Computed values

| Crystal | Symmetry | System | Functional | Lattice parameter along the a axis [Å] | b-axis length [Å] | Length of lattice vector c [Å] | Average distance from the dopant site to its 4 nearest neighbors [Å] | ΔV_atom/V_atom [%] |
|---|---|---|---|---|---|---|---|---|
| monoclinic Cu2CaSb2O4Se2 | #12 | Ge dopant on a Sb site (GeSb), site fraction 1/8 | r²SCAN+D3(BJ) | 5.268 | 5.268 | 13.02 | 1.809 | -0.278 |